Calculated properties

Compound; Space group; Method; net magnetization [Bohr magnetons per atom]
Cu3I2O6Se2; C2/m; r²SCAN+rVV10; 0.00
Br5GeMnRb; C2/c; r²SCAN+U+rVV10; 0.00